First-principles data

formula  case  method  remark  Ti 2p3/2 CLS relative to the substrate component [eV]
(001)-oriented anatase TiO₂ after surface hydroxylation (4.7 × 10¹⁴ terminal OH groups/cm²)  surface Ti atom (bonded to 5 O, and to Cl of the adsorbate; 1.6 Å below the adsorbate-free surface's top heavy atom) beside intact adsorbed SiH2Cl2, surface coverage 0.78 nm⁻²  HSE06 ΔSCF on r2SCAN+rVV10 geometries  its lab check passed, but had no case like this; the real surface's full reconstruction is left out; partly dissociated, with a bond stretched by over 18%; less sure for a transition metal in a compound  -0.13
clean (001) face of TiSi₂ in the C54 structure  surface Ti atom (bonded to 8 Si, and to Br and Ti of the adsorbate; level with the adsorbate-free surface's top heavy atom; one of 2 alike) beside intact adsorbed TiBr4, surface coverage 0.64 nm⁻²  RPBE ΔSCF on r2SCAN+rVV10 geometries  its lab check passed, but had no case like this; the thin slab distorts; the surface is metastable, as it has a lower form; partly dissociated, with a bond stretched by over 18%  0.55